Relaxed structures from a DFT study of Si on As's site at the Al core of the 30° Shockley partial in AlAs (F-43m)

They can include metastable forms and reference structures, such as a clean host or a free molecule. Learned potentials proposed many of the starting structures, and made any amorphous part.

The defect in the dipole's cell (Al288As287Si, charge +3), relaxed in r2SCAN:
576
Lattice="21.4726 -19.6914 0.9582 20.3661 19.6914 -0.876 0 0 16.0645" pbc="T T T"
As 12.514 9.401 -0.367
Al 14.845 10.222 -0.26
Al 28.767 10.237 -0.314
As 14.871 12.695 -0.253
As 17.216 6.14 -0.199
As 24.182 6.136 -0.156
Al 19.536 6.953 -0.163
Al 26.48 6.971 -0.208
As 19.51 9.411 -0.19
As 26.461 9.417 -0.228
Al 21.827 10.226 -0.182
As 21.831 12.684 -0.161
Al 17.205 13.502 -0.175
Al 24.144 13.502 -0.186
As 21.942 2.855 -0.067
Al 17.285 3.686 -0.125
Al 24.238 3.683 -0.083
As 17.272 15.971 -0.103
As 24.168 15.959 -0.118
Al 19.608 16.802 -0.071
Al 15.243 0.415 0.048
As 12.997 -0.462 0.128
As 19.775 -0.415 0.068
As 26.742 -0.429 0.107
Al 22.082 0.402 0.066
Al 28.996 0.476 0.091
As 24.579 -3.696 0.226
Al 19.907 -2.87 0.178
Al 13.018 -2.922 0.278
Al 26.899 -2.895 0.267
As 29.339 -6.969 0.395
As 31.68 -3.635 0.422
Al 10.744 -6.303 0.457
Al 31.673 -6.136 0.486
As 10.78 -3.895 0.463
As 8.404 -7.017 0.586
Al 6.102 -2.902 0.699
Al 34.042 -2.923 0.749
As 6.144 -0.431 0.836
Al 3.906 0.443 0.935
As 34.289 -0.424 1.019
As 41.244 -0.421 1.025
Al 38.95 0.423 1.065
As 4.236 2.883 1.189
Al 6.599 3.681 1.263
Al 34.602 3.804 1.419
As 6.654 6.14 1.37
As 34.596 6.23 1.486
Al 32.248 0.667 1.588
Al 9.001 6.921 1.558
Al 11.347 10.236 1.619
As 9.594 -0.615 1.748
As 11.442 2.813 1.665
As 32.278 3.048 1.659
As 13.708 6.129 1.717
Al 29.943 7.024 1.677
As 29.942 9.459 1.681
Al 13.765 3.672 1.792
As 27.653 6.171 1.799
Al 16.036 6.95 1.795
Al 23.014 6.955 1.849
As 16.02 9.412 1.76
As 22.989 9.409 1.824
Al 18.346 10.225 1.815
Al 25.298 10.229 1.787
As 18.363 12.688 1.833
As 25.296 12.68 1.807
As 18.459 2.861 1.907
As 25.406 2.86 1.935
Al 20.771 3.68 1.928
Al 27.674 3.728 1.871
As 20.705 6.135 1.855
Al 20.686 13.507 1.856
As 20.74 15.969 1.928
Al 23.061 16.803 1.915
Al 21.088 -15.979 2.139
As 16.316 -0.415 2.11
As 23.267 -0.424 2.089
As 30.2 -0.417 2.147
Al 11.787 0.401 2.054
Al 18.618 0.41 2.074
Al 25.559 0.409 2.088
As 18.761 -16.812 2.165
As 21.147 -13.522 2.229
Al 23.476 -12.705 2.245
As 21.082 -3.69 2.196
Al 16.443 -2.869 2.214
Al 23.395 -2.881 2.212
Al 16.551 -12.664 2.284
As 16.537 -10.219 2.319
As 23.495 -10.245 2.28
Al 18.856 -9.409 2.277
Al 25.825 -9.437 2.329
As 18.827 -6.957 2.267
As 25.818 -6.971 2.309
Al 14.185 -6.157 2.344
Al 21.145 -6.147 2.256
As 14.144 -3.703 2.305
As 28.111 -3.692 2.309
Al 28.149 -6.168 2.381
Al 9.564 -3.014 2.388
Al 30.447 -2.903 2.372
As 30.495 -10.291 2.476
Al 11.895 -9.434 2.456
As 11.882 -6.995 2.489
As 32.837 -6.97 2.53
Al 7.239 -6.205 2.605
Al 35.177 -6.185 2.706
As 7.254 -3.757 2.657
Al 7.495 0.413 2.725
As 35.229 -3.702 2.771
Al 37.587 -2.901 2.864
As 2.831 -0.424 2.949
As 37.758 -0.427 3.048
Al 0.544 0.422 2.99
Al 35.503 0.475 3.068
As 7.819 2.819 3.258
As 35.681 2.91 3.398
Al 33.443 7.019 3.521
Al 10.19 3.583 3.606
As 10.181 6.066 3.595
As 12.513 9.402 3.649
Al 31.077 3.816 3.688
As 31.121 6.237 3.668
Al 12.512 6.924 3.702
Al 28.773 10.256 3.701
As 14.947 2.851 3.839
As 17.211 6.132 3.819
Al 26.482 6.981 3.809
As 19.512 9.41 3.826
As 26.466 9.429 3.788
Al 14.845 10.219 3.757
Al 21.831 10.229 3.835
As 14.868 12.693 3.766
Al 17.202 13.499 3.841
Al 24.16 13.513 3.83
As 21.946 2.858 3.949
As 28.843 2.899 3.881
Al 17.275 3.674 3.895
Al 24.24 3.689 3.934
As 24.186 6.141 3.86
Al 19.533 6.95 3.855
As 21.844 12.69 3.855
As 17.258 15.968 3.911
As 24.216 15.976 3.896
Al 19.594 16.798 3.944
As 22.223 -16.811 4.141
As 19.806 -0.418 4.08
As 26.735 -0.431 4.122
Al 15.09 0.406 4.084
Al 22.101 0.406 4.081
Al 28.992 0.465 4.114
Al 17.642 -15.961 4.19
Al 24.559 -15.984 4.161
Al 20.002 -12.69 4.245
As 17.611 -3.693 4.219
As 24.583 -3.697 4.239
Al 19.916 -2.873 4.195
As 12.752 -0.429 4.19
As 17.678 -13.509 4.277
As 24.627 -13.526 4.256
Al 26.964 -12.718 4.327
As 20.008 -10.234 4.282
Al 15.382 -9.415 4.34
Al 22.332 -9.423 4.285
As 15.357 -6.968 4.336
As 22.312 -6.964 4.272
Al 24.638 -6.16 4.304
Al 17.668 -6.147 4.277
Al 12.96 -2.881 4.298
Al 26.905 -2.895 4.287
As 26.993 -10.252 4.351
As 13.071 -10.243 4.429
As 29.337 -6.969 4.417
As 31.685 -3.636 4.433
Al 29.33 -9.451 4.461
Al 10.688 -6.139 4.481
Al 31.668 -6.142 4.513
As 10.646 -3.654 4.494
As 8.395 -6.989 4.603
Al 6.175 -2.901 4.71
Al 34.048 -2.916 4.777
As 6.427 -0.435 4.805
Al 4.086 0.412 4.924
As 34.293 -0.422 5.039
As 41.2 -0.426 5.046
Al 38.92 0.426 5.085
As 4.265 2.867 5.196
Al 6.616 3.67 5.263
Al 34.603 3.801 5.441
As 6.662 6.134 5.375
As 34.597 6.229 5.511
Al 32.251 0.667 5.614
Al 9.005 6.921 5.568
Al 11.347 10.238 5.636
As 11.399 2.784 5.706
As 32.279 3.047 5.678
As 13.697 6.11 5.735
Al 29.942 7.023 5.69
As 29.941 9.458 5.692
Al 13.743 3.646 5.816
As 27.653 6.169 5.811
Al 16.028 6.94 5.811
As 16.017 9.405 5.776
As 22.988 9.407 5.841
Al 18.344 10.222 5.829
Al 25.296 10.226 5.805
As 18.363 12.686 5.847
As 25.291 12.676 5.829
As 18.464 2.861 5.921
Al 20.773 3.68 5.943
Al 27.674 3.726 5.884
As 20.706 6.135 5.871
Al 23.015 6.954 5.866
Al 20.688 13.507 5.868
As 20.744 15.97 5.934
Al 23.065 16.808 5.916
As 25.404 2.859 5.951
As 16.333 -0.421 6.065
As 23.263 -0.424 6.111
Al 18.629 0.409 6.06
Al 25.556 0.407 6.11
As 18.753 -16.811 6.182
Al 21.082 -15.977 6.157
As 21.143 -13.52 6.245
As 21.082 -3.69 6.216
Al 16.443 -2.874 6.214
Al 23.396 -2.882 6.229
As 30.2 -0.417 6.163
Al 16.552 -12.665 6.302
Al 23.471 -12.699 6.262
As 16.537 -10.219 6.341
As 23.493 -10.24 6.296
Al 18.856 -9.41 6.296
Al 25.824 -9.435 6.35
As 18.826 -6.957 6.288
As 25.817 -6.97 6.327
Al 14.189 -6.163 6.343
Al 21.145 -6.147 6.276
As 14.144 -3.711 6.283
As 28.112 -3.692 6.325
Al 11.662 0.388 6.272
Al 11.894 -9.439 6.436
As 11.884 -7.001 6.434
Al 28.149 -6.168 6.407
Al 30.447 -2.904 6.393
As 30.496 -10.291 6.492
As 32.835 -6.968 6.55
Al 7.234 -6.215 6.636
Al 9.538 -3.01 6.627
Al 35.176 -6.184 6.726
As 7.232 -3.772 6.713
As 35.227 -3.701 6.794
Al 37.585 -2.902 6.885
As 2.852 -0.416 6.897
Al 7.366 0.436 6.947
Al 0.556 0.422 6.966
As 37.755 -0.429 7.076
Al 35.5 0.47 7.103
As 9.541 -0.606 7.249
As 7.78 2.854 7.294
As 35.681 2.905 7.417
Al 33.437 7.044 7.537
Al 10.167 3.601 7.636
As 10.174 6.078 7.613
Al 31.077 3.822 7.707
As 31.12 6.244 7.683
Al 12.509 6.926 7.716
As 12.515 9.399 7.662
Al 28.766 10.237 7.719
As 17.216 6.14 7.835
Al 26.48 6.971 7.826
As 19.51 9.411 7.843
As 26.461 9.417 7.804
Al 14.845 10.222 7.771
As 14.871 12.694 7.783
Al 24.145 13.502 7.847
As 14.969 2.855 7.853
As 28.843 2.905 7.893
Al 17.285 3.686 7.908
As 24.182 6.136 7.877
Al 19.536 6.953 7.87
Al 21.827 10.226 7.851
As 21.832 12.684 7.873
Al 17.205 13.502 7.855
As 17.276 15.971 7.922
As 24.169 15.959 7.914
As 21.942 2.855 7.966
Al 24.238 3.683 7.952
Al 19.611 16.802 7.956
As 22.228 -16.812 8.149
As 19.775 -0.415 8.101
As 26.738 -0.432 8.134
Al 15.243 0.415 8.081
Al 22.083 0.401 8.101
Al 28.992 0.473 8.135
Al 17.641 -15.963 8.209
Al 24.566 -15.987 8.166
As 17.596 -3.685 8.236
Al 19.907 -2.87 8.211
As 12.997 -0.462 8.16
As 17.679 -13.511 8.295
As 24.63 -13.528 8.263
Al 20.002 -12.692 8.263
Al 26.968 -12.727 8.338
As 20.009 -10.236 8.299
Al 22.332 -9.424 8.303
As 22.314 -6.965 8.289
Al 24.637 -6.16 8.323
Al 17.659 -6.14 8.294
As 24.581 -3.697 8.251
Al 13.018 -2.922 8.31
Al 26.903 -2.898 8.309
As 26.995 -10.259 8.366
As 13.053 -10.208 8.446
Al 15.374 -9.405 8.357
As 15.343 -6.956 8.355
As 29.338 -6.97 8.438
As 31.673 -3.632 8.442
Al 29.33 -9.451 8.48
Al 10.744 -6.303 8.489
Al 31.67 -6.135 8.539
As 10.78 -3.895 8.496
As 8.404 -7.017 8.619
Al 6.102 -2.902 8.731
Al 34.035 -2.923 8.806
As 6.144 -0.431 8.868
Al 3.906 0.442 8.967
As 34.279 -0.424 9.062
As 41.242 -0.42 9.056
Al 38.947 0.422 9.101
As 4.235 2.882 9.221
Al 6.599 3.68 9.296
As 6.653 6.138 9.403
Al 34.6 3.804 9.453
As 34.596 6.231 9.517
Al 32.234 0.666 9.631
Al 9 6.921 9.59
Al 11.348 10.239 9.647
As 11.441 2.814 9.697
As 32.278 3.048 9.694
As 13.707 6.131 9.748
Al 29.943 7.024 9.71
As 29.942 9.458 9.714
As 9.594 -0.615 9.78
Al 13.765 3.673 9.823
As 27.655 6.167 9.829
Al 16.035 6.952 9.827
As 16.018 9.414 9.793
Al 18.344 10.227 9.847
Al 25.298 10.229 9.82
As 25.296 12.68 9.84
As 18.46 2.861 9.94
Al 27.678 3.723 9.903
As 20.704 6.135 9.888
Al 23.015 6.955 9.883
As 22.989 9.409 9.857
As 18.361 12.69 9.866
Al 20.684 13.507 9.888
Al 23.059 16.803 9.947
As 25.408 2.857 9.967
Al 20.771 3.68 9.961
As 20.738 15.969 9.959
As 16.316 -0.415 10.143
As 23.27 -0.425 10.121
Al 11.786 0.401 10.087
Al 18.619 0.41 10.107
Al 25.564 0.405 10.124
As 18.76 -16.813 10.197
Al 21.087 -15.98 10.171
As 21.085 -3.69 10.227
Al 16.444 -2.869 10.247
Al 23.4 -2.883 10.244
As 30.186 -0.421 10.164
As 21.146 -13.523 10.261
Al 16.551 -12.664 10.316
Al 23.475 -12.706 10.277
As 23.493 -10.246 10.312
Al 18.856 -9.409 10.309
As 18.827 -6.957 10.299
As 25.817 -6.972 10.342
Al 21.145 -6.147 10.289
As 14.144 -3.703 10.338
As 28.112 -3.688 10.33
As 16.537 -10.219 10.351
Al 25.823 -9.437 10.364
Al 14.185 -6.157 10.377
Al 28.148 -6.162 10.429
Al 9.564 -3.014 10.421
As 30.495 -10.294 10.511
Al 11.895 -9.434 10.488
As 11.882 -6.995 10.521
Al 30.469 -2.917 10.457
As 32.834 -6.981 10.568
Al 7.239 -6.205 10.638
Al 35.166 -6.176 10.737
As 7.253 -3.757 10.69
As 35.245 -3.698 10.808
Al 7.494 0.412 10.758
Al 37.588 -2.904 10.889
As 2.83 -0.424 10.98
Al 0.543 0.421 11.021
As 37.757 -0.428 11.081
Al 35.501 0.477 11.115
As 7.818 2.819 11.29
As 35.682 2.914 11.429
Al 10.19 3.584 11.638
As 10.181 6.066 11.627
Al 33.443 7.019 11.553
Al 31.077 3.816 11.724
As 31.121 6.238 11.7
Al 12.511 6.927 11.734
As 12.511 9.402 11.681
Al 28.773 10.255 11.734
Al 26.484 6.978 11.841
As 26.467 9.426 11.82
Al 14.84 10.225 11.789
As 14.863 12.696 11.798
As 14.946 2.853 11.872
As 28.845 2.897 11.914
Al 17.274 3.675 11.928
As 17.21 6.133 11.851
As 24.187 6.14 11.892
Al 19.532 6.951 11.887
As 19.51 9.411 11.859
Al 21.829 10.23 11.867
As 21.842 12.691 11.888
Al 17.195 13.502 11.872
Al 24.159 13.513 11.862
As 17.258 15.97 11.943
As 24.214 15.976 11.929
As 21.948 2.857 11.981
Al 24.243 3.687 11.966
Al 19.591 16.797 11.976
As 19.809 -0.419 12.112
Al 15.09 0.407 12.117
Al 22.104 0.405 12.114
Al 29.004 0.461 12.149
As 22.221 -16.813 12.173
Al 17.642 -15.96 12.222
Al 24.557 -15.986 12.193
Al 19.919 -2.873 12.227
As 12.752 -0.429 12.223
As 26.743 -0.435 12.155
As 17.679 -13.508 12.31
As 24.625 -13.529 12.288
Al 20.002 -12.69 12.277
As 20.007 -10.234 12.314
Al 22.331 -9.423 12.317
As 22.311 -6.964 12.304
Al 24.637 -6.16 12.336
Al 17.669 -6.146 12.309
As 17.613 -3.693 12.251
As 24.585 -3.697 12.27
Al 12.96 -2.88 12.33
Al 26.913 -2.903 12.317
Al 26.96 -12.72 12.359
As 26.99 -10.258 12.382
Al 15.383 -9.415 12.372
As 15.358 -6.968 12.368
As 29.344 -6.978 12.447
As 13.072 -10.242 12.461
Al 29.323 -9.446 12.493
Al 10.689 -6.139 12.513
Al 31.667 -6.067 12.539
As 10.646 -3.654 12.526
Si 31.692 -3.624 12.454
As 8.395 -6.99 12.635
Al 6.173 -2.901 12.743
Al 33.995 -2.928 12.805
As 6.426 -0.436 12.837
Al 4.085 0.411 12.956
As 34.31 -0.421 13.083
As 41.201 -0.427 13.078
Al 38.921 0.425 13.116
As 4.264 2.866 13.228
Al 6.616 3.67 13.295
As 6.662 6.132 13.407
Al 34.601 3.802 13.473
As 34.598 6.23 13.543
Al 32.257 0.657 13.645
Al 9.005 6.923 13.599
As 11.398 2.784 13.738
As 32.28 3.042 13.71
Al 29.942 7.024 13.722
As 29.941 9.459 13.725
Al 11.348 10.244 13.67
Al 13.742 3.649 13.849
As 13.695 6.113 13.768
As 27.654 6.168 13.844
Al 16.027 6.942 13.843
As 16.014 9.407 13.807
Al 25.296 10.225 13.836
Al 27.676 3.724 13.917
As 20.706 6.135 13.902
Al 23.015 6.954 13.897
As 22.987 9.407 13.873
Al 18.341 10.224 13.862
As 18.36 12.688 13.879
As 25.291 12.675 13.86
Al 20.685 13.507 13.901
Al 23.062 16.808 13.95
As 18.464 2.861 13.953
As 25.407 2.857 13.983
Al 20.774 3.68 13.974
As 20.74 15.97 13.968
As 16.333 -0.421 14.096
As 23.267 -0.425 14.144
Al 18.629 0.409 14.091
Al 25.562 0.405 14.139
As 18.753 -16.811 14.214
Al 21.081 -15.977 14.189
As 21.085 -3.69 14.249
Al 16.443 -2.874 14.246
As 30.202 -0.415 14.205
As 21.143 -13.52 14.277
Al 16.552 -12.664 14.335
Al 23.47 -12.699 14.294
As 23.492 -10.241 14.328
Al 18.857 -9.409 14.328
As 18.827 -6.956 14.321
Al 21.145 -6.147 14.307
As 14.145 -3.711 14.315
Al 23.4 -2.883 14.26
Al 11.661 0.388 14.305
As 16.538 -10.219 14.373
Al 25.823 -9.435 14.379
As 25.817 -6.97 14.358
Al 14.189 -6.163 14.376
Al 28.149 -6.161 14.421
As 28.105 -3.687 14.366
Al 30.464 -2.922 14.374
As 30.496 -10.292 14.521
Al 11.895 -9.439 14.468
As 11.885 -7.001 14.466
As 32.834 -6.975 14.572
Al 7.234 -6.215 14.668
As 7.232 -3.772 14.745
Al 9.537 -3.01 14.659
Al 35.165 -6.176 14.756
As 35.238 -3.695 14.815
Al 37.583 -2.903 14.919
As 2.852 -0.416 14.93
Al 0.556 0.422 14.998
Al 7.366 0.436 14.979
As 37.761 -0.429 15.11
Al 35.509 0.48 15.119
As 9.54 -0.606 15.281
As 7.78 2.854 15.327
As 35.685 2.912 15.45
As 10.174 6.078 15.645
Al 33.437 7.043 15.569
Al 10.167 3.601 15.668
Al 31.079 3.822 15.732
As 31.121 6.245 15.716
Al 12.509 6.927 15.751
As 14.969 2.855 15.885
As 28.843 2.909 15.933
As 22.227 -16.812 16.181
Al 17.643 -15.96 16.241
Al 24.566 -15.986 16.198
As 17.681 -13.509 16.327
As 24.63 -13.528 16.295
Al 20.003 -12.69 16.295
As 20.01 -10.235 16.331
Al 22.333 -9.423 16.334
As 22.314 -6.965 16.321
Al 17.659 -6.14 16.326
As 17.596 -3.685 16.268
Al 26.969 -12.727 16.369
As 26.995 -10.258 16.396
Al 15.374 -9.405 16.389
As 15.343 -6.956 16.387
Al 24.638 -6.159 16.351
As 13.053 -10.209 16.478
Al 29.331 -9.45 16.505
